DFT results

[DFT (r2SCAN)] MgFe2CoC (P4/mmm): E_f = 0.1 eV/atom
[DFT (r2SCAN)] Mg2Ti2Pt3 (#160): NN Mg–Pt separation = 2.62 Å, NN Ti–Pt separation = 2.62 Å